1. O diffusion into the stepped Ru(10-15) surface, weakest-bound atom of a 14.8 atoms/nm² O adlayer (15 per supercell), from its preferred adsorption site to its preferred subsurface site in the top 2.15 Å, others still adsorbed: BEEF-vdW + harmonic transition-state theory on rescaled rev-vdW-DF2 geometries and vibrations (remark: not checked against measurements; the highest saddle may be that of a move along the surface) base-10 logarithm of the rate constant in s⁻¹ at 200 °C -9.5, base-10 logarithm of the rate constant in s⁻¹ at 300 °C -5.6, base-10 logarithm of the rate constant in s⁻¹ at 400 °C -2.8